Calculated properties

With r2SCAN, we obtain for Li6NICl2 in No. 12 a formation energy of -1.27 eV/atom. With r²SCAN+rVV10, we obtain for PuNBr in No. 129 a formation energy of -1.76 eV/atom.